According to SOGGA, MgAl<sub>2</sub>Se<sub>4</sub> [I-4] has a formation energy from the elements of -0.88 eV atom⁻¹. According to rVV10, SnPb<sub>3</sub>F<sub>4</sub>Br<sub>4</sub> [Cm] (+0.8% uniaxial strain along [010]) has a calculated band gap of 2.40 eV.